Calculated properties

| Crystal | Space group | Theory | Result | lab value |
|---|---|---|---|---|
| orthorhombic NiPtMnRu | Pmmm | DFT-PBEsol | formation energy -0.07 eV per atom | - |
| 4H diamond (C) | P6₃/mmc | DFT-r2SCAN | elastic modulus C33 1296 GPa; elastic modulus C44 503.8 GPa; isotropic Poisson ratio (VRH) 0.066; Vickers hardness HV from an empirical formula 83.26 GPa; speed of sound (longitudinal, polycrystalline) 18.35 km/s; isotropic aggregate VS 12.51 km/s | C (diamond, Fd-3m): Poisson's ratio = 0.07 (298 K), Vickers hardness = 10000 kgf/mm² (natural), longitudinal speed of sound = 18 km/s, transverse speed of sound = 12.8 km/s |